First-principles data

At the HSE06 on r2SCAN geometries level, an H atom (neighbours Ga at 1.54 Å (which has 3 O); nearest O at 2.70 and 2.80 Å) at an O vacancy holding one H (charge -1; as H on metal; the missing O was bonded to 2 In and 1 Ga; nearest metals In at 1.8 Å, Ga at 2.1 Å, In at 2.4 Å, In at 3.5 Å and Ga at 3.5 Å) in a-InGaZnO4 obtained at a quenching rate of 270 K ps⁻¹ (remark: such values missed their lab check, which had only other elements; a learned potential made the glass; it may ionize in a larger cell; metals trap two of the electrons, and in HSE06 such forms are almost never as stable as charge +1) shows a ²H QCC (C_Q) of 0.081 MHz and an EFG asymmetry parameter η of 0.01.